O diffusion in bulk fcc Ir by RPBE (remark: the same calculation in r2SCAN missed its lab check) → energy of substitutional O above the most favourable O configuration there 0.00 eV, energy of O in the interstitial position above its ground-state configuration there 0.42 eV
O diffusion along the coincidence interface of Ir(111) with N-terminated WC-type TaN(0001), matched at 16:13 surface cells, rotated by 13.9°, TaN strained by 2.7% and 2.7% by r2SCAN (remark: this method missed its lab check; an idealized interface) → energy of substitutional O above the most favourable O configuration there 0.60 eV